Calculated properties

migration of N along a Σ3 [1-10](112) symmetric tilt grain boundary in fcc-Cu by DFT-r2SCAN (remark: this method missed its lab check) => total activation energy for diffusion along [1-10] 0.34 eV, activation energy difference relative to bulk diffusion, along the easiest direction -0.74 eV, minimum Q_gb plus segregation energy, relative to lattice diffusion -1.12 eV
one Mg atom on free-standing monolayer 1H-MoSe2 with a vacancy of one Mo and three of its Se neighbours (cut from the upper face), where it lands from above, in a periodic sheet of 77 atoms by r2SCAN+rVV10 => energy of the highest occupied state referenced to the atom-side vacuum level -5.38 eV, LUMO energy referenced to vacuum at the atom-bearing face -4.78 eV
amorphous indium zinc oxide with an atomic In:Zn ratio of 2:1, O atom (bonded to 4 In; 3.21 Å from the defect) at an O vacancy holding one H (charge +1; as H on metal; the missing O was bonded to 2 In and 1 Zn; nearest metals Zn at 1.8 Å, In at 2.1 Å, In at 2.6 Å, In at 3.7 Å and Zn at 3.8 Å) by DFT-r2SCAN (remark: such values missed their lab check; a learned potential made the glass; includes a lasting rearrangement of the glass) => C_Q (e²qQ/h) of ¹⁷O -2.71 MHz, quadrupole asymmetry parameter η 0.33
V_N–H pair near the SiO2/GaN heterointerface on the polar faces, in the GaN, 1.3 Å away from interface 1 with SiO2, gallium face (0001) by DFT-r2SCAN (remark: one site in one model; one charge is only metastable; the passivant doesn't stay bonded at the defect; includes a wider rearrangement of the stack; the same calculation in HSE06 missed its lab check) => thermodynamic charge transition level ε(-1/-2) referenced to the GaN valence band maximum 2.67 eV
Al(CH3)2F on Al-terminated NiAl(100) by detailed balance with unit sticking on RPBE//rev-vdW-DF2 (remark: the same calculation in rev-vdW-DF2 missed its lab check on binding energies; some starts fell apart, so it may be short-lived) => log10 k_des (s⁻¹) at 200 °C 5.4, log10 k_des (s⁻¹) at 300 °C 7.4, log10 k_des (s⁻¹) at 400 °C 8.8
bare wurtzite ZnO(10-10) after O → 2 F substitution at 6.0 nm⁻², recoil ejection of ZnF from the surface, outward-normal kick to the whole ZnF group incl. shared ligands, 1 Zn-O, 2 Zn-F and 1 F-Zn bonds to the surface, Zn 0.75 Å below the highest atom, 1.34 nm² cell, 0 K, one trajectory, 12.09 eV recoil by r2SCAN molecular dynamics (remark: may be off, as the trajectory didn't conserve energy well) => ΔE_pot(t = 9.93 fs) 0.85 eV, ΔE_pot(t = 20.69 fs) 2.01 eV, ΔE_pot(t = 31.98 fs) 3.21 eV, ΔE_pot(t = 44.39 fs) 4.34 eV, ΔE_pot(t = 58.72 fs) 5.51 eV, ΔE_pot(t = 73.52 fs) 6.36 eV
anatase titanium dioxide, N replacing O neighboring F replacing O, charge +1, spin 1/2, about Cs symmetry, nucleus: O with 3 Ti at 1.92 to 2.00 Å, 3.05 Å from the atom with the most spin, mean of 2 alike by PBEsol on HSE06 geometries (remark: this charge is never the stable one) => ¹⁷O Fermi contact term -1.78 MHz, ¹⁷O anisotropic HFCC A_aniso (A∥ = A_iso + 2A_aniso) -2.95 MHz, C_Q(¹⁷O) 0.88 MHz, integrated spin magnetization in the atom's Voronoi volume 0.019 electrons
hafnium oxide (HfO2) (Pca2_1), Si replacing Hf neighboring La replacing Hf, charge 0, spin 1/2, about C1 symmetry, nucleus: O with 1 O at 2.09 Å and 3 Hf at 2.14 to 2.23 Å, with the most spin by DD-PBE0 on HSE06 geometries (remark: a lower, rearranged state exists; the electron may be partly the host's own) => ¹⁷O Fermi contact term -68.9 MHz, ¹⁷O anisotropic HFCC A_aniso (A∥ = A_iso + 2A_aniso) -99.3 MHz, C_Q(¹⁷O) -10.1 MHz, integrated spin magnetization in the atom's Voronoi volume 0.622 electrons
hydroxylated α-cristobalite SiO2(101) (single silanols, 4.9 OH/nm²), band of the Si-C stretch of CH2 bonded to C and Si (mixed with the symmetric Si-O stretch of O bonded to two Si; skeletal bend at Si bonded to C, two Cl and O; one mode per cell) at the reacting site after the step O-H* + Si(nPr)Cl3 → O-Si(nPr)Cl2* + HCl, 1.6 nm² surface cell by r2SCAN+rVV10 (remark: the product may have lower forms) => average length of the bonds undergoing the stretching vibration 1.841 Å, Cartesian harmonic force constant k coupling the two atoms along their bond 15.8 eV/Å², proportion of the band due to the named motion 40 %
the reaction hfac* + N2H4* → Hhfac* + NH2NH* on Rh(100), Hhfac: hexafluoroacetylacetone (enol), hfac: hexafluoroacetylacetonate by r2SCAN+rVV10//rev-vdW-DF2 (remark: not checked against measurements) => energy of reaction with all species adsorbed separately -0.44 eV
ordered Hf0.5Zr0.5O2 (Pc), La replacing Zr neighboring F replacing O, polar orthorhombic phase, Hf and Zr in alternate (001) planes, charge -1, spin 1/2, on the O site with 1 Hf and 2 Zr at a mean 2.11 Å, about C1 symmetry, nucleus: Zr with 6 O at 2.11 to 2.42 Å and 1 F at 2.17 Å, with the most spin by r2SCAN on HSE06 geometries (remark: not checked against measurements; this charge is never the stable one) => quadrupole interaction constant eQV_zz/h for zirconium-91 20.5 MHz
N vacancy with added H and F near the interface of Al2O3 on GaN(0001), in the GaN, 1.5 Å away from interface 1 with Al2O3, gallium face (0001) by DFT-HSE06 (remark: one site in one model; this method missed its lab check) => Fermi-contact term A_iso for Ga-69, atom of highest spin density, q = 0 2656.0 MHz
gaseous AlMe3(NH3), name: amminetrimethylaluminium by G0W0@ωB97X-D3(BJ)//ωB97X-D3(BJ) (remark: not checked against measurements) => negative of the energy of occupied level 8 relative to vacuum, counted from the highest, degenerate levels grouped 29.7 eV
Si(110), with one H on each top Si atom, etch step (*Si)(*SiH)2Si• + CF4(g) → (*Si)(*SiH)2SiF + CF3(g) (the dangling bond taking F from CF4), 1.25 nm² cell by r2SCAN+rVV10 (remark: its k-points omit Γ, so the gap may be too wide) => E_LUMO − E_vac of the slab (after the step, any gaseous product desorbed) -3.37 eV
amorphous phase of In-Ga-Zn-O with 1:3:2 cation stoichiometry, O atom (bonded to 3 Ga; 3.48 Å from the defect) at an O vacancy holding two H (charge 0; as two H on metals; the missing O was bonded to 1 Ga and 3 Zn; nearest metals Zn at 1.7 Å, Zn at 2.0 Å, Ga at 2.3 Å, Zn at 2.9 Å and Ga at 3.2 Å) by DFT-r2SCAN (remark: not checked against measurements; a learned potential made the glass; with the core hole its sign may differ) => initial-state contribution to the O 1s binding energy shift from the average over O atoms in the defect-free film 0.29 eV, initial-state O 1s core-level binding energy shift relative to the same atom in the defect-free structure -0.44 eV
antiparallel bilayer of Bi2SeTe2 in AbCaB CbAcB stacking, stacking sequence read from the bottom up, capital letters denote anions by HSE06 on r2SCAN+rVV10 geometries (remark: not checked against measurements) => computed energy gap 1.05 eV
amorphous HfO2/monolayer WSe2 stack, added Cl atom (bonded to 2 Hf at 2.47 to 2.64 Å with an angle of 92°; 0.9 Å into the amorphous HfO2 from the interface) at an O dangling bond (backed by two Hf) with Cl in place of the O (charge 0; 0.9 Å into the amorphous HfO2 from the interface) in a stack by HSE06 on HSE06+D3(BJ) geometries (remark: one small model of the interface) => IAO partial charge on Cl in the ground state -0.31 e
amorphous In-Ga oxide (In:Ga = 2:1), O atom (bonded to 2 In and 1 Ga; 2.30 Å from the defect) at interstitial H (charge +1; as a hydroxyl; nearest metals In at 2.4 Å, In at 2.4 Å, In at 3.0 Å, Ga at 3.1 Å and Ga at 3.1 Å) by DFT-r2SCAN (remark: not checked against measurements; a learned potential made the glass; without the cell's charged background, about 0.2 eV higher per unit of positive charge; with the core hole its sign may differ) => initial-state contribution to the O 1s binding energy shift from the average over O atoms in the defect-free film -0.24 eV, initial-state O 1s core-level binding energy shift relative to the same atom in the defect-free structure 0.02 eV
gas-phase ligand-exchange reaction CoCl2 + Al(C2H5)3 → Co(C2H5)Cl + Al(C2H5)2Cl by CCSD(T)//ωB97X-D3(BJ) (remark: not checked against measurements) => enthalpy of reaction at 298 K -12.0 kJ mol⁻¹
4H-silicon carbide (P6_3mc), P replacing C neighboring Mg replacing Si, 4H polytype, charge +1, spin 1, on the quasi-cubic site of C and the quasi-cubic site of Si, about Cs symmetry, nucleus: P with 3 Si at 2.14 to 2.16 Å and 1 Mg at 2.36 Å, part of the defect, 3.19 Å from the atom with the most spin by DFT-HSE06 => integrated spin magnetization in the atom's Voronoi volume 0.137 electrons, spin-up minus spin-down s occupation in the atom's PAW sphere 0.014 electrons, p-orbital spin population in the atom's PAW sphere 0.085 electrons, N_d↑ − N_d↓ in the atom's PAW sphere 0.003 electrons
θ-TaN(0001), with a full layer of NH in the places of the next N, reaction N-TaCl4* + H → N-TaCl3* + HCl (ligand's removal by a hydrogen atom; following N-H* + TaCl5 → N-TaCl4* + HCl; the grafted Ta is bonded to one N of the surface), 0.89 nm² supercell by r2SCAN+rVV10 => transition-state Bader charge of the reacting Ta atom 2.45 e, transition-state Bader charge of the reacting Cl atom -0.49 e, transition-state Bader charge of the reacting H atom 0.03 e
AlSc (Pm-3m), W replacing Al by optB86b-vdW on r2SCAN geometries (remark: not checked against measurements) => W impurity formation energy, referenced to bulk W and bulk Al 0.57 eV
Al3Pd2 (P-3m1), freestanding [2-1-10]-oriented nanowire, 0.49 nm in diameter,, Al3Pd2 per period, 5 atoms in total by PBEsol on rescaled r2SCAN geometries (remark: this method missed its lab check on elements' work functions; partly reconstructed from the ideal cut) => WF 3.93 eV
amorphous Ga-Zn oxide (Ga:Zn = 2:1), H atom (of a hydroxyl; nearest O at 0.989 and 1.62 Å; its O has Ga at 1.88 Å (which has 5 O), Zn at 1.90 Å (4 O)) at interstitial H (charge +1; as a hydroxyl; nearest metals Ga at 2.4 Å, Zn at 2.5 Å, Zn at 2.6 Å, Ga at 2.7 Å and Ga at 3.0 Å) by HSE06 on r2SCAN geometries (remark: such values missed their lab check, which had only other elements; a learned potential made the glass; includes a lasting rearrangement of the glass) => ²H quadrupole coupling C_Q (eQV_zz/h) 0.210 MHz, quadrupole asymmetry parameter η 0.08
Si3N4/GaN(1-100) interface with a nearby nitrogen vacancy, distance to interface 2 = 4.1 Å, in a-Si3N4, Si coordination number 3 by DFT-HSE06 (remark: one site in one model; one charge is only metastable; this method missed its lab check; includes rebonding) => vertical CTL from q = 0 to q = +1 with respect to the GaN VBM 2.13 eV, relaxation energy after the vertical transition from charge 0 to +1 1.75 eV, configuration-coordinate difference ΔQ between the +1 and 0 charge states 6.4 amu^½ Å
titanium aluminide (TiAl) (P4/mmm), L1₀, constrained uniaxial strain normal to (110), lateral strains zero by DFT-r2SCAN (remark: past the first instability in r2SCAN) => strain energy at 30% tensile strain 472.4 meV per atom, strain energy at 33% tensile strain 535.6 meV per atom, strain energy at 36% tensile strain 598.3 meV per atom, strain energy at 39% tensile strain 660.5 meV per atom
wurtzite GaN (0001) film sandwiched between short-circuited NiO2-terminated LaNiO3(001) electrodes, 8 cation planes, cubic perovskite LaNiO3 electrodes pseudomorphically strained to the film, single domain by r2SCAN+rVV10 (remark: not checked against measurements; an electrode reconstructed; an interface reacted; sensitive to spin) => D at the film center 133.4 μC/cm²
amorphous phase of In-Ga-Zn-O with 4:1:1 cation stoichiometry, O atom (neighbours Zn at 2.00 Å (which has 4 O), In at 2.14 Å (5 O), In at 2.15 Å (5 O), In at 2.36 Å (6 O)), sample 6, generated by quenching, no defect introduced, smeared by 1 eV, energy axis anchored to the peak position measured for ZnO by LAK with a full core hole on r2SCAN geometries (remark: not checked against measurements; a learned potential made the glass) => absolute height of the 1st of 2 peaks in the oxygen K-edge absorption spectrum 1.16 Mb, σ_abs at O K-edge peak 2 of 2 0.75 Mb
low-density amorphous InGaZnO4 (5.53 g/cm³), In atom (neighbours O at 2.09, 2.10, 2.10, 2.20 and 2.24 Å; nearest metal In at 3.12 Å; 5.58 Å from the defect) at an O vacancy with one H 2.6 Å away (charge 0; as H on metal; the missing O was bonded to 1 Ga and 3 Zn; the metals nearest to the vacant site are Ga at 2.0 Å, Zn at 2.3 Å, Zn at 2.6 Å, Zn at 2.8 Å and Zn at 3.3 Å) by HSE06 on r2SCAN geometries (remark: a learned potential made the glass; the structure isn't a minimum in HSE06; it may ionize in a larger cell; this form is never the stable one in HSE06) => s-like net spin within the atom's PAW radius 0.003 electrons, p-orbital spin population in the atom's PAW sphere 0.001 electrons, atomic d spin population ρ_d within the PAW radius 0.000 electrons
β-Ga2O3 (C2/m), C on O's site next to interstitial H, on the O site with 3 Ga neighbours at a mean 1.91 Å, net spin 1 μB at charge +2 and 0 μB at charge +1, in a metastable form at charge +1 by DD-r2SCAN (remark: it has rearranged away from the named sites; one charge is never the lowest (negative U)) => double donor level (2+/+) above E_v 2.77 eV, double donor level (2+/+) below E_c 2.77 eV
the gas-phase dissociative electron attachment e⁻ + Y(iPr)Cl2 → YCl2 + iPr⁻ by ωB97M-V//ωB97X-D3(BJ) (remark: not checked against measurements) => thermochemical threshold at 0 K 2.95 eV
elementary step SiF2I* → SiF2* + I* at the Co/Si-terminated (110) surface of CoSi2 by optB88-vdW//rev-vdW-DF2 (remark: not checked against measurements) => energy of reaction with all species adsorbed separately 0.10 eV